{"formula": "CaCoNiP2", "sg": "I-4m2", "xc": "PBEsol", "density of states within about 0.2 eV of the Fermi energy [states/eV per atom]": 0.723, "DOS spin polarization near E_F [%]": -27.98, "max. atomic spin moment m_s [Bohr magnetons]": 0.485}
{"formula": "Ga2Al3P4As", "sg": "R3m", "case": "(11-20) surface plane, 5.8 Å slab", "xc": "PBEsol", "conduction band minimum below the vacuum level [eV]": 5.15}
{"formula": "La2YAlO6", "sg": "R-3", "xc": "PBE", "polycrystalline shear modulus in the Voigt-Reuss-Hill approximation [GPa]": 51.40, "VRH Young's modulus [GPa]": 137.6, "C11 [GPa]": 250.7, "C12 [GPa]": 107.0}
{"formula": "GaAl2As3", "sg": "C2/m", "case": "neutral arsenic-on-aluminum antisite defect, 30-atom simulation cell", "xc": "PBE", "density of states within about 0.4 eV of the Fermi energy [states/eV per atom]": 0.425}
{"formula": "Hf3WO8", "sg": "P1", "xc": "AM05", "density of states within about 0.4 eV of the Fermi energy [states/eV per atom]": 0.401}
{"formula": "β-quartz GeO2", "sg": "P6222", "xc": "PBEsol", "m_e* [m_0]": 0.38}
{"formula": "Li2VO3", "sg": "Cc", "case": "(0 1 0) surface plane, 4.2 Å slab", "xc": "r2SCAN", "max. atomic spin moment m_s [Bohr magnetons]": 0.703}
{"formula": "BiSb3Te6", "case": "I substituting for Te (site 5 of 6) in a sheet, 1 in 12", "xc": "PBEsol", "remark": "doubtful", "workfunction [eV]": 4.29}